First-principles data

- the aqueous cleavage of the Mo-O bond of MoO2(OH)-OMoO2OH (a cluster model of MoO3) by water, 1 further explicit water, in pure water, hydrolysis: ωB97M-V/SMD//B3LYP-D4 (remark: this method missed its lab check; the change with temperature is unreliable; the metal has fewer neighbors than in many solids, so may react far more easily than its film; the metal may hold too few waters; ωB97M-V's barriers on metals are below measured ones; forms with a further bridge, which can be much lower, were left out) overall free-energy barrier ΔG‡ (80 °C, largest climb from the reactants or any earlier minimum) 45.6 kJ/mol, log10(k_Eyring/s⁻¹) per bond at 80 °C in pure water 6.1, overall free-energy barrier ΔG‡ (160 °C, largest climb from the reactants or any earlier minimum) 59.3 kJ/mol, log10(k_Eyring/s⁻¹) per bond at 160 °C in pure water 5.8
- 18.6 Cl/nm² adsorbed on the initially bare 4H-SiC (112̄0) surface, removal of one surface atom as CCl4(g), 1.07 nm² surface cell: r²SCAN+rVV10 (remark: not checked against measurements; a rebuilt layer, which a real surface needn't reach; an upper bound) energy required for removal at the least strongly held site found, any ligands being taken from the surface 4.93 eV
- a 4-atom Nb cluster on bare WC(0001), ending in W, lowest heaped or upright form: r²SCAN+rVV10 minimum Nb–Nb distance within the cluster 2.39 Å, shortest bond length to surface W 2.74 Å, cluster charge by Bader (QTAIM) partitioning 0.82 e, total Hirshfeld spin moment of the cluster 0.0 μB, adhesion energy of the cluster to the support, without cluster relaxation energy (positive = attractive) 13.68 eV
- reaction HI* + O* -> OH* + I* on molybdenum/silicon-terminated tetragonal MoSi₂(110): RPBE//rev-vdW-DF2 (remark: not checked against measurements) ΔE of reaction with adsorbates at infinite separation -0.86 eV
- clean wurtzite ZnO(101̄0), ordered monolayer of the phosphonic acid C12H11O3P (R-PO(OH)2 → RPO3H* + H*, R = biphenyl-4-yl, H* on a surface anion): BEEF-vdW on rev-vdW-DF2 geometries (remark: not checked against measurements; a small difference, which magnifies errors; at one density or more, protons moved, so the layer isn't quite the equation's product) reaction energy per additional molecule as coverage goes from 2.39 to 2.98 nm⁻² (negative if favourable) -3.5 eV, reaction energy per additional molecule as coverage goes from 2.98 to 3.98 nm⁻² (negative if favourable) -2.0 eV
- Al(acac)Cl2 adsorbed on Al/Cu-terminated θ-CuAl2(101), acac: acetylacetonate: detailed balance with unit sticking on r²SCAN+rVV10//rev-vdW-DF2 (remark: the same calculation in rev-vdW-DF2 missed its lab check on binding energies; some starts fell apart, so it may be short-lived) log10 of the thermal desorption rate constant k_des in s⁻¹ at 200 °C 6.8, log10 of the thermal desorption rate constant k_des in s⁻¹ at 300 °C 9.0, log10 of the thermal desorption rate constant k_des in s⁻¹ at 400 °C 10.5
- hydroxylated monoclinic HfO2(-111), with 2.3 terminal OH and 2.3 bridging OH per nm², band of the skeletal bend at CH bonded to two C and Hf (the lower in wavenumber of 2 such; 4 modes per cell) at the reacting site after the step O-H* + HfCp2Cl2 → O-Hf(C5H5)2Cl* + HCl, 1.3 nm² cell: r²SCAN+rVV10 (remark: such values missed their lab check in r2SCAN+rVV10; the product may have lower forms) intensity-weighted band center in the harmonic approximation 624 cm^-1, vibrational wavenumber in the harmonic approximation with hydrogen exchanged for deuterium 552 cm^-1
- S diffusion along the coincidence interface of Ir(111) with bcc Ta(110), heterointerface cell of 6:5 surface cells at 19.5°, Ta lattice strained to fit by 0.8% and -1.3%: PBEsol (remark: the same calculation in r2SCAN missed its lab check; an idealized interface; metastable, as the host can rebuild around the defect; may depend on the cell's width) Em of the substitutional S–Ir vacancy pair along [1̄01] 2.21 eV, Em of the substitutional S–Ir vacancy pair along [12̄1] 2.21 eV
- (0001) face of beta-Si₃N₄ bearing 6.0 NH₂ and 6.0 NH species per square nanometre, C atom (in a molecule with no bond to the surface; bonded to 3 H and C) of intact adsorbed BuOH, adsorbed at an areal density of 0.67/nm²: r²SCAN ΔSCF on r²SCAN+rVV10 geometries (remark: not checked against measurements) core-level C 1s binding-energy shift (relative to C bonded to 3 H and C in gaseous BuOH) -1.23 eV, initial-state part of the C 1s shift (relative to C bonded to 3 H and C in gaseous BuOH) -0.20 eV, final-state (screening) part of the C 1s shift (relative to C bonded to 3 H and C in gaseous BuOH) -1.03 eV
- bare (110)-oriented molybdenum surface, C atom (bonded to 3 H and Zn) of intact adsorbed ZnMe2, adsorbed at an areal density of 0.89/nm²: RPBE ΔSCF on r²SCAN+rVV10 geometries (remark: its lab check passed, but had no case like this; at best metastable, as a reacted form is lower) C 1s binding energy (referenced to the Fermi level, calibrated to one measured line) 283.34 eV
- silanol-terminated SiO₂ (α-cristobalite, (101) face) with 4.9 single ≡Si–OH sites per nm², C atom (in C7H17HfN2O2; bonded to 3 H and N; one of 2 alike) of the adsorbed product of the step O-Hf(NEtMe)3* + HCOOH → O-Hf(NEtMe)2(O2CH)* + HNEtMe (earlier: Hf(NEtMe)4 binds at O-H and loses NEtMe as HNEtMe), adsorbed at an areal density of 0.61/nm²: PBEsol ΔSCF on r²SCAN+rVV10 geometries (remark: its lab check passed, but had no case like this; the product may have lower forms) C 1s binding energy (referenced to the vacuum level of the adsorbate-free surface, calibrated to one measured line) 290.74 eV
- amorphous mixed oxide of indium, gallium and zinc in the atomic proportions 1:3:2, O atom (neighbours Ga at 1.80 Å (which has 4 O), Zn at 1.94 Å (4 O), Zn at 1.98 Å (4 O)), defect-free, melt-quenched sample 8, broadened by 1 eV, energy scale aligned to the experimental peak of ZnO: r²SCAN with a full core hole (remark: not checked against measurements; a learned potential made the glass) maximum cross-section σ_max of the 1st of 2 O K-edge absorption peaks 1.09 Mb, σ_abs at O K-edge peak 2 of 2 0.37 Mb
- an O vacancy with 2 N in place of 2 O beside it near the interface of orthorhombic Hf0.5Zr0.5O2(100) on amorphous SiO2, 0.7 Å into the orthorhombic Hf0.5Zr0.5O2 from interface 1: HISS (remark: one site in one model; shallow levels aren't counted; involves a charge at which two N have bonded as N2 or its anion; the defect moves or rebonds away from this site; includes a wider rearrangement of the stack; its depth differs with its charge) preferred charge state with EF at the top of the valence band of orthorhombic Hf₀.₅Zr₀.₅O₂ 6 e, favoured charge state with the Fermi level at the conduction band edge of orthorhombic Hf₀.₅Zr₀.₅O₂ 0.00 e
- amorphous In-Ga-Zn oxide (In:Ga:Zn = 4:2:3), In atom (bonded to 5 O; 3.38 Å from the defect) at an O vacancy with one H 2.2 Å away (charge -1; as H on metal; the missing O was bonded to 1 In, 1 Ga and 2 Zn; the metals nearest to the vacant site are Zn at 1.4 Å, Ga at 1.5 Å, Zn at 2.0 Å, In at 2.4 Å and Zn at 3.4 Å): r2SCAN (remark: not checked against measurements; a learned potential made the glass; it may ionize in a larger cell; metals trap two of the electrons, and in HSE06 such forms are almost never as stable as charge +1; without the cell's charged background, about 0.2 eV higher per unit of positive charge; with the core hole its sign may differ) ΔEB(In 1s, initial state) with respect to the pristine-film In average -0.10 eV, In 1s BE shift (initial state only, same atom, defective minus pristine) 0.11 eV
- transfer of one hydrogen atom from adsorbed Mo(NH₃)(CO)₄ to the Mo/N-terminated β-Mo₂N(001) surface to leave adsorbed Mo(NH₂)(CO)₄: harmonic transition-state theory on optB88-vdW//rev-vdW-DF2 (remark: the same calculation in rev-vdW-DF2 missed its lab check on barriers; a ligand is bound by another atom than usual) lg(k_rev/s⁻¹) at 300 °C, site-normalised, unit coverages -1.3
- orthorhombic HfSi₂ (hafnium disilicide) in Cmcm, #63, complex of one Hf atom on an Si site and one Si vacancy: RPBE (remark: the same calculation in r2SCAN missed its lab check on diffusion in compounds; the path runs obliquely to this direction) migration barrier along the a axis 1.26 eV, diffusion activation energy Q along the a axis, defect formation plus migration, stoichiometric composition at 300 °C 4.88 eV, diffusion barrier along [100] with the lowest metastable state along the pathway as the energy zero 1.11 eV
- C-type yttrium(III) oxide, zinc-on-yttrium substitution, charge +1, spin 1, on the Y site with 6 O at a mean 2.28 Å, about C2 symmetry, nucleus: Zn with 4 O at 2.00 to 2.17 Å, part of the defect, 2.8 Å from the atom with the most spin: DD-PBE0 on HSE06 geometries (remark: a lower, rearranged state exists) CQ(⁶⁷Zn) -9.91 MHz, local spin population from Voronoi analysis -0.005 electrons
- unpassivated clean GaSb(110) surface, neutral C atom on Sb's site, 1.58 nm² surface cell: HSE06-D3(BJ)//r²SCAN+rVV10 (remark: r2SCAN+rVV10 missed its lab check; its electronic state is in doubt) segregation energy, 6th atomic layer → first (top) atomic layer (negative = favourable) -0.17 eV, E(layer 2) − E(layer 6) -0.39 eV, 6th-to-3rd-layer segregation energy, negative when segregation is favoured 0.03 eV, E(layer 4) − E(layer 6) -0.08 eV
- the aqueous oxidation of the Ge-Si bond of Ge(OH)2-Si on an edge of a ten-atom cage cut from silicon and capped with H, as on a (100) face, with Si elsewhere (a cluster model of SiGe) by peracetic acid, 3 further explicit waters, etchant at 1 mol/L, multistep oxidation: ωB97M-V/SMD//B3LYP-D4 (remark: this method missed its lab check; the change with temperature is unreliable; ωB97M-V's barriers for Ge and SiGe are far above those from measured etch rates) overall free-energy barrier ΔG‡ (80 °C, largest climb from the reactants or any earlier minimum) 102.9 kJ/mol, log₁₀(k_TST/s⁻¹) per bond (80 °C, [etchant] = 1 M) -2.4
- B-doped silica glass with B/Si = 4/15 (simulated as Si₃₀B₈O₇₂), one HF molecule, at one cell's bottleneck, in a ring of 6 Si, 2 B and 8 O atoms, centred 2.03 Å from the nearest atom of the undisturbed glass, closest contact H to O 1.54 Å: rev-vdW-DF2 on r²SCAN+rVV10 geometries (remark: not checked against measurements; the glass is a bond-switching model) ETS − E_gas for permeation (TS: highest point of the easiest path through the glass, gas: free-gas reference state) 0.22 eV, activation energy for diffusion, from the most stable site to the top of the easiest path through the glass 0.70 eV
- bilayer of MoSiGeN4 (N-Si-N-Mo-N-Ge-N from the bottom) on WSi2N4 sliding from AbBcBbA BcCaCcB to AbBcBbA CaAbAaC stacking, stacking written from the bottom layer up, anion sites capitalized, lattice mismatch fully accommodated by strain: LDA (remark: not checked against measurements) peak interlayer shear stress (out of AbBcBbA BcCaCcB stacking) 443 MPa
- homogeneous gas reaction in which HfHCl₃ and SiH₄ swap ligands to yield HfH₂Cl₂ and SiH₃Cl: r²SCAN-D4//ωB97X-D3(BJ) (remark: not checked against measurements) enthalpy change of the reaction at 298 K 130.3 kJ/mol
- Si₂H₆* → 2 SiH₃* step on the Si-terminated NbSi₂(101̄2) surface at a precoverage of 3.9 N(CH₃)₂ per nm², surface cell area 1.53 nm²: optB88-vdW//rev-vdW-DF2 (remark: not checked against measurements; the layer rearranges into a higher form than its reference, and a lower one may exist; an adsorbed state may be short-lived) ΔE of reaction with adsorbates at infinite separation -0.69 eV
- cubic Al (aluminium) in Fm3̄m, #225, random substitution of aluminum by rhenium, 12.0 for every 100 atomic sites of the perfect crystal: PBEsol minimum Re–Re nearest-neighbor distance 2.56 Å, minimum Re–Al nearest-neighbor distance 2.56 Å, minimum Al–Al nearest-neighbor distance 2.54 Å